Computed values

Au₃Ag₂ in C2/m, monoclinic (+1.2% biaxial strain in the (001) plane) was studied in EAM (force field), where its volume per atom equals 16.9 Å³ per atom.

Within LDA, Ba₂InPO₆ in Fm3̄m, cubic (+2.25% biaxial strain in the (001) plane) is found to have a computed energy band gap of 0.23 eV.

Ca₃CdO₄ in Pmmm, orthorhombic was studied in r²SCAN, where its static εr equals 14.8.

zinc fluorotitanate in Fm3̄m, cubic (+3% biaxial strain in the (001) plane) was studied in GGA-PBEsol, where its lowest zone-center optical phonon frequency (negative if imaginary) equals 45.81 cm^-1, its mean high-frequency relative permittivity equals 2.479, its directionally averaged long-wavelength refractive index equals 1.575 and its optical birefringence (extraordinary minus ordinary) equals -0.007.

Within HSE, Bi₄O₄TeS in Cmmm, orthorhombic is found to have a computed energy band gap of 0.87 eV.

LiAuO₂ in Cmcm, orthorhombic was studied in r²SCAN, where its CBM effective mass equals 0.88 m₀.

Within HSE, Mg2SSe in R-3m (-0.5% biaxial strain in the (0001) plane) is found to have a computed Eg^dir of 3.723 eV, a strain energy Es of 0.544 meV/atom and an avg. in-plane stress (+ = tension) of -0.824 GPa.

Within GGA-PBEsol, TaVCo₆ in Cmmm, orthorhombic is found to have a formation energy per atom of -0.15 eV per atom.

ZnGe₂ in Fm3̄m, cubic was studied in HSE, where its volume per atom equals 19.5 Å³ per atom.

SrRuZnH₆ in R3m, rhombohedral was studied in GGA-PBEsol, where its volume per atom equals 10.5 Å³ per atom.

Ba₂BiNbO₆ in R3̄, rhombohedral (+2% biaxial strain in the (0001) plane, other dimensions held) was studied in r²SCAN+D3(BJ)-ATM, where its lowest zone-center optical phonon frequency (negative if imaginary) equals -98.60 cm^-1, its mean high-frequency relative permittivity equals 5.487, its directionally averaged long-wavelength refractive index equals 2.342 and its optical birefringence (extraordinary minus ordinary) equals -0.028.

Experiment gives unstrained Hf (P63/mmc) an electron–phonon coupling constant of 0.34 (empirical, from tunnelling, Tc and specific heat). hcp Hf in P63/mmc (-0.5% biaxial strain in the (10-10) plane) was studied in GGA-PBEsol, where its lowest zone-center optical phonon frequency (negative if imaginary) equals 79.21 cm^-1, its electron-phonon coupling parameter equals 0.416 and its electron mean free path λ (300 K) equals 5.027 nm.